## GeSc4Te7 (P-3m1), +0.8% biaxial strain in the (0001) plane
LAK results
harmonic average of the effective mass of holes over crystal directions: 0.460 m_e

## SnSe₂, freestanding sheet, +6% equibiaxial in-plane strain
optB88-vdW results
remark: doubtful
harmonic average of the effective mass of holes over crystal directions: 1.788 m_e

## BiSbTe3, sheet, -3% biaxial strain in its plane
DFT-PBEsol results
harmonic average of the effective mass of holes over crystal directions: 0.222 m_e
strain energy per atom: 14.26 meV/atom
avg. in-plane σ2D (tension > 0): -2.510 N/m

## ordered Al₀.₂₅In₀.₇₅P₀.₂₅As₀.₇₅ (Pm, #6), pressure: 4.5 GPa
LAK results
harmonic average of the effective mass of holes over crystal directions: 0.216 m_e

## Ta₂PbLi₂O₇ (I4/mmm, #139)
DFT-PBE results
harmonic average of the effective mass of holes over crystal directions: 0.990 m_e

## TaTiLaO₆ (Pna2₁, #33)
DFT-PBE results
remark: doubtful
harmonic average of the effective mass of holes over crystal directions: 2.004 m_e

## PbBiFeTiO6 (Imm2), +3% biaxial strain in the (001) plane
DFT-PBEsol results
remark: doubtful
harmonic average of the effective mass of holes over crystal directions: 1.715 m_e

## ScCuCl₂Br₂ (Cm, #8)
DFT (LDA) results
remark: doubtful
harmonic average of the effective mass of holes over crystal directions: 1.698 m_e

## ordered LiTa₀.₅Nb₀.₅O₃ (R3, #146)
RPBE results
harmonic average of the effective mass of holes over crystal directions: 2.012 m_e

## ordered W₀.₅Mo₀.₅Se₁.₂₅Te₀.₇₅ (P3m1, #156), under +2.4% shear between [112̄0] and [11̄00]
DFT (LDA) results
remark: doubtful: the gap is so narrow that the bands may be inverted
harmonic average of the effective mass of holes over crystal directions: 1.191 m_e

## hexagonal diamond Si, under biaxial strain of +1.5% in the (0001) plane
DFT-PBEsol results
remark: doubtful: the gap is so narrow that the bands may be inverted
harmonic average of the effective mass of holes over crystal directions: 0.256 m_e
experimental value: unstrained Si (Fd-3m): hole mass = 0.55 m_e (averaged mass)

## B2NP (Pmm2), at 0.5 GPa
rev-vdW-DF2 results
remark: doubtful
harmonic average of the effective mass of holes over crystal directions: 0.477 m_e